Within r2SCAN, Ni on amorphous HfSiO4 (remark: a learned potential made the glass; this method failed a lab check: effective work function on HfO₂) is found to have an effective gate work function φ_m,eff of 4.46 eV.